At the r2SCAN level, trigonal AgScSe₂ (P-3m1) shows an energy above hull of 0.0 meV/atom, a cohesive energy of 4.27 eV/atom and a density of 5.92 g/cm³. As measured, AgScSe2 (orthorhombic, AgErSe2 type, P212121) has a density of 5.33 g/cm³ (X-ray density).